DFT results

| Compound | Space group | System | Functional | Remark | Result |
|---|---|---|---|---|---|
| GaF$_3$(01$\bar{1}$2) + 1 GaF$_3$ unit | - | reaction Ga* + 3 F* + 2 SiI4(g) → GaFI2(g) + 2 SiFI3(g) at the added Ga atom (originally bonded to 6 F), 2.01 nm² slab cell | rev-vdW-DF2//r2SCAN+rVV10 | r2SCAN+rVV10 missed its lab check on which materials etch | overall reaction energy per atom removed -0.03 eV |
| Ni(iPr-amd)2 adsorbed on Al/Ni-terminated NiAl(110) precovered with 12.2 Al per nm² | - | 1.64 nm² cell, iPr-amd: N,N'-diisopropylacetamidinate | RPBE//rev-vdW-DF2 | the same calculation in rev-vdW-DF2 missed its lab check on clean surfaces; the surface itself rearranges; it binds differently on the clean surface | change in adsorption energy from the clean surface (positive if weaker) -1.64 eV |
| Ru(0001), with a quarter layer of O in hcp hollows (2×2) | - | band of the antisymmetric N-C stretch of CH3 bonded to N (the higher in wavenumber of 2 such; 2 modes per cell) at the reacting site after the step Ti(NMe2)4 → Ti(NMe2)3* + NMe2*, 1.0 nm² per periodic cell | r2SCAN+rVV10 | not checked against measurements; the product may have lower forms | infrared intensity (per cell, field normal to the surface) 17 km/mol |
| gas-phase dissociative ionization e⁻ + ScCl2(OSiMe3) → ScCl(OSiMe3)⁺ (rearranged) + Cl + 2 e⁻ | - | - | B2GP-PLYP-D3(BJ)//ωB97X-D3(BJ) | not checked against measurements | thermochemical threshold energy at 0 K 11.34 eV |
| isolated Zn adatom on Cl-terminated Si(100)-(2×1) (one Cl per dimer atom) | - | - | HSE06+D3(BJ)//r2SCAN+rVV10 | the same calculation in r2SCAN+rVV10 missed its lab check on metal adatoms | adsorption energy from the free atom (negative if bound) -0.398 eV |
| O-vacancy defect in an a-In-Ge-O film composition of In:Ge = 5:1 (atomic) | - | site mean | HISS | a learned potential made the glass; leaves out levels buried in the valence band, so may be too shallow; some of its traps are shallow in r2SCAN, and may ionise in a larger cell | filled Kohn-Sham defect level relative to the conduction band minimum (charge 0) -1.60 eV |
| a-Al$_2$O$_3$/a-In$_3$GaZn$_2$O$_8$ stack | - | In atom (bonded to 1 H at 2.05 Å and 5 O at 2.09 to 2.30 Å; bonded to the added H; 1.1 Å into the amorphous In3GaZn2O8 from the interface) at an O vacancy with added H (charge +1; 0.8 Å into the amorphous In3GaZn2O8 from the interface) in a stack | HSE06 ΔSCF | atoms' shifts narrowly missed their lab check; one small model of the interface | core-level In 3d binding-energy shift (relative to the mean line inside the amorphous In3GaZn2O8 without the defect) 0.78 eV |
| monoclinic HfO$_2$ ($\bar{1}$11) surface after fluorination (18.3 × 10¹⁴ F atoms/cm²) | - | C atom (bonded to O and 2 C) of intact adsorbed acetone, θ = 0.76 nm⁻² | r2SCAN ΔSCF on r2SCAN+rVV10 geometries | its lab check passed, but had no case like this; the surface is metastable, as it has a lower form; a bond of the surface opens; less sure, as electrons probably drifted into a level that the hole pulls down | core-level C 1s binding energy (from the vacuum level of the adsorbate-free surface, calibrated to one measured line) 295.08 eV |
| initially bare GaN(10-10), after replacing 2 N by 3 O at 3.0 places per nm² | - | 0.99 nm² slab cell | r2SCAN+rVV10 | from a provisional projection | mean ICOHP of the intact back bonds to N before the modification (surface Ga bonded to 2 O of the added atoms) -5.55 eV; mean ICOHP of the intact back bonds to N after the modification (surface Ga bonded to 2 O of the added atoms) -5.39 eV |
| amorphous In-Ga-Zn-O (In:Ga:Zn = 1:4:1) | - | O atom (bonded to 3 In; 2.68 Å from the defect) at interstitial H (charge -1; as H on metal; nearest metals In at 1.7 Å, Ga at 2.6 Å, In at 2.7 Å, Ga at 2.8 Å and Zn at 2.8 Å) | LAK on r2SCAN geometries | such values missed their lab check; a learned potential made the glass; usually not the lowest form at this charge; the sign means little, as η is near 1 | quadrupole coupling C_Q of ¹⁷O -2.75 MHz |
| formation of Hf(CH$_3$O)$_3$(HCHO) and NH$_3$ from Hf(CH$_3$O)$_4$ and NH$_2$ via gas-phase abstraction | - | - | PBE0-D3(BJ)//ωB97X-D3(BJ) | the same calculation in ωB97M-V missed its lab check on activation energies | activation enthalpy at 298 K (from separated reactants, doublet path) -31.4 kJ/mol |
| ferroelectric Pca2_1 Hf$_{0.5}$Zr$_{0.5}$O$_2$(001) film sandwiched between Mo(110) electrodes under short-circuit conditions | - | 8 cation planes thick, ordered alloy, bcc Mo strained to fit the film, abrupt single-domain model, polarization counted from cubic fluorite, with Mo in place of all the outermost cations and 1 O added for each outermost cation at its top interface, polarized away from the top interface | TASK on r2SCAN+rVV10 geometries | not checked against measurements; sensitive to spin; the film became distorted at an interface | shift of the top interface's electron barrier from the stoichiometric interface's 1.31 eV |
| Ca-doped wurtzite ZnS with Ca on 4.17% of cation sites | - | unstressed, disorder represented by a single Zn$_{46}$Ca$_2$S$_{48}$ quasirandom cell | r2SCAN+rVV10 | - | density 4.052 g/cm³; effective polar phonon frequency (perpendicular to c) 278 cm-1; effective polar phonon frequency (along c) 272 cm-1 |
| baddeleyite (ZrO$_2$) | - | platinum-on-zirconium substitution, spin-polarized, total moment 1 μB at charge state -1 and 0 μB at charge state -2, not the lowest-energy structure but a metastable one at charge state -1 | hybrid DFT (HSE06) | one charge is never the lowest (negative U); the host also self-traps holes; from an extrapolated curve; such barriers missed their lab check, and real ones can be far lower | classical capture barrier from the configuration-coordinate curves (hole capture at charge -2) 0.46 eV |
| bare W(110) surface | - | As atom (bonded to 3 H, and to W of the surface) of intact adsorbed AsH3, θ = 0.88 nm⁻² | RPBE ΔSCF on r2SCAN+rVV10 geometries | its lab check passed, but had no case like this; its calibration, in a metal, may not carry over; at best metastable, as a reacted form is lower | core-level As 3d5/2 binding energy (from the Fermi level, calibrated to one measured line) 42.42 eV |
| clean titanium (0001) surface | - | ordered monolayer of the phosphonic acid C4H11O3P (R-PO(OH)2 → RPO3H* + ½ H2, R = butyl), Γ = 3.85 molecules nm⁻², 2/cell | rev-vdW-DF2 | r2SCAN+rVV10's magnetism here may be an artefact; without spin, though the layer may be magnetic | number of gauche bonds in the tails 0 per cell; mean number of bonds to the surface 4 per molecule; mean bond length from the molecule's O to the surface's Ti 2.20 Å |
| Al$_7$ScN$_8$ | Cm, #8 | lithium-on-scandium substitution, alloy with ordered site occupancies | r2SCAN with HSE06 band edges + a polaron self-interaction correction | the host's gap may be too narrow | transition level above valence band (-1/-2) 2.30 eV; transition level below conduction band (-1/-2) 3.04 eV |
| amorphous In-Ga-Zn-O (In:Ga:Zn = 5:1:6) | - | O atom (bonded to 3 In at 2.05 to 2.08 Å), pristine, quenched model 5 | HSE06 on r2SCAN geometries | such values missed their lab check; a learned potential made the glass | quadrupole coupling C_Q of ¹⁷O 5.53 MHz |
| clean aluminum (111) surface | - | ordered monolayer of the thiol C10H5F17S (R-SH → RS* + ½ H2, R = 1H,1H,2H,2H-perfluorodecyl), Γ = 2.9 molecules nm⁻², 1/cell | rev-vdW-DF2 | this kind of calculation missed its lab check | monolayer thickness (from the uncoated surface's top atom to the molecules', not counting H) 11.6 Å |
| Cu | Fm$\bar{3}$m, #225 | Mn_Cu–Si_Cu defect pair, 108-site cell, d$_{pair}$ = 4.40 Å, site-to-site distance 4.37 Å, 2 host neighbors in common | RPBE on rescaled r2SCAN geometries | the same calculation in r2SCAN missed its lab check on indium's pairs in Cu and Ag | binding energy (positive if they attract) 0.013 eV |
| interstitial O atom in the vicinity of the a-HfO$_2$/a-In$_3$GaZn$_2$O$_8$ interface | - | 5.1 Å past interface 1 into the amorphous HfO$_2$, for q = +2 bound to 3 Hf + 1 O, for q = -2 bound to 3 Hf, E$_F$ at the a-In$_3$GaZn$_2$O$_8$ valence-band edge, reference O$_2$ molecules | HISS | one site in one model; includes a wider rearrangement of the stack; the defect moves or rebonds away from this site; not checked against measurements | formation energy (charge -2) 3.81 eV |
| hexagonal La2O3 | P-3m1 | Fe on La's site, charge +2, spin 7/2, about Cs symmetry, nucleus: La with 7 O at 2.33 to 2.71 Å, 5.87 Å from the atom with the most spin, mean of 2 alike | r2SCAN on HSE06 geometries | hardly checked against measurements for such a metal; the isotropic part lacks core polarization | isotropic ¹³⁹La hyperfine coupling a 2.17 MHz; axial ¹³⁹La hyperfine coupling b (A∥ = a + 2b) 3.87 MHz |
| Zr-site co-substituted BaZrO$_3$ perovskite (1 Ga + 1 Ta, 8-f.u. cell) | - | lowest-energy configuration found, relaxed to zero stress, space group P4/m | HSE06 on r2SCAN+rVV10 geometries | not checked against measurements; its symmetry isn't settled | theoretical band gap 4.38 eV |
| interstitial O atom in the vicinity of the a-Al$_2$O$_3$/a-InGa$_3$Zn$_2$O$_8$ interface | - | distance to interface 1 = 5.4 Å, in a-Al$_2$O$_3$, local coordination 1 Al + 1 O at q = 0, 3 Al at q = -2 | TASK | one site in one model; shallow levels aren't counted | stable charge with the Fermi level at the VBM of amorphous InGa3Zn2O8 0.00 e; stable charge with the Fermi level at the CBM of amorphous InGa3Zn2O8 -2 e |